First-principles data

Formula & System & Method & Remark & Stable charge from the valence band maximum to the conduction band minimum of In0.5Ga0.5As [e] \\
\hline
As dangling bond (backed by one As, one Ga and one In) with added SH near the interface of Al2O3 on As-terminated In0.5Ga0.5As(001) & depth 0.9 Å in the In0.5Ga0.5As, upper As-terminated (001) face against Al2O3, interface 1 & HISS & one site in one model; shallow levels aren't counted; a lower structure may be missing; the passivant also bonds to other atoms & 0.00 \\